Calculated properties

We ran r2SCAN+rVV10 on interstitial Al in As2Se3 (space group C2/m) and found that its r_min(Al–Se), charge state q = +3 is 2.54 Å and its r_min(Al–Se), charge state q = +1 is 2.37 Å.